Formula, Space group, Functional, Result
Au1 La2 Pt3 Sb4, P-4m2, r2SCAN, partial DOS of La 5d states at EF per eV and La atom 0.31; partial DOS of La 4f states at EF per eV and La atom 0.11; partial DOS of Pt 5d states at EF per eV and Pt atom 0.17; partial DOS of Au 5d states at EF per eV and Au atom 0.071; partial DOS of Sb 5s states at EF per eV and Sb atom 0.028; partial DOS of Sb 5p states at EF per eV and Sb atom 0.23
BaZnCm2S5, I4/mcm, r2SCAN, E_hull 34 meV per atom; energy of cohesion 4.89 eV atom⁻¹; ρ 6.87 g/cc; M_tot 0.00 μB per formula unit; heat of formation with spin-orbit effects included -2.007 eV atom⁻¹
Ba2GaSbAs, P21/m, r2SCAN+rVV10, absolute value of eQV_zz/h at the antimony nucleus 255 MHz; highest ν_NQR(Sb) 68.1 MHz; electric field gradient Vzz at As 13.3 ×10²¹ V/m²; (Vxx − Vyy)/Vzz at the As site 0.85; absolute value of eQV_zz/h at the arsenic nucleus 100 MHz; highest ν_NQR(As) 55.8 MHz
Ca6 Hf1 O8, Fm-3m, r2SCAN, electric field gradient Vzz at Ca 2.25 ×10²¹ V/m²; (Vxx − Vyy)/Vzz at the Ca site 0.62; absolute value of eQV_zz/h at the calcium nucleus 2.22 MHz; highest ν_NQR(Ca) 0.457 MHz; electric field gradient Vzz at Hf 0.00 ×10²¹ V/m²
Ba1 In1 Nb1 O6 Sr1, F-43m, r2SCAN, electric field gradient Vzz at Ba 0.00 ×10²¹ V/m²; electric field gradient Vzz at Sr 0.00 ×10²¹ V/m²; electric field gradient Vzz at In 0.00 ×10²¹ V/m²; electric field gradient Vzz at Nb 0.00 ×10²¹ V/m²; electric field gradient Vzz at O 2.80 ×10²¹ V/m²; (Vxx − Vyy)/Vzz at the O site 0.40
Ag1 Cl1 Hg1, Pmn21, r2SCAN+rVV10, hole effective mass along the a axis 0.16 m0; mh* along c 0.22 m0; hole effective mass along b 0.70 m0
Fe1 H8 Mg2 Sr1, P-3m1, r2SCAN, ΔE(VB1–VB2) 0.05 eV
Te1 Ti2, I4/mmm, r2SCAN, nearest-neighbour Ti–Ti distance 2.88 Å; minimum titanium–tellurium bond distance d_min 2.90 Å